amorphous InGaZnO4, O atom (bonded to 1 In, 1 Ga and 1 Zn at 1.92 to 2.10 Å), defect-free, quenched sample 8; DFT (r2SCAN) (remark: such values missed their lab check; a learned potential made the glass); oxygen-17 quadrupolar coupling C_Q: 3.99 MHz; EFG asymmetry parameter η: 0.12